Within DFT-LDA, a (1 0 0) slab of orthorhombic InGaAlAs₃ (Imm2) (film 6.2 angstroms in thickness) is found to have an ionization potential (IP) of 5.1 eV.